We ran rev-vdW-DF2 on In on the Ge site (In_Ge) (site 1 of 2) in trigonal Pd2Ge in P31m, trigonal (1 in 9) (remark: doubtful: it includes the strain energy of another functional's geometry) and found that its substitution energy is 0.7 eV.
We ran PET-MAD-S 1.6 (machine-learned potential) on Sb substituting for Zn (site 4 of 4) in HgZn2Te3 in Pm (1 in 8) and found that its substitution energy is 2.0 eV.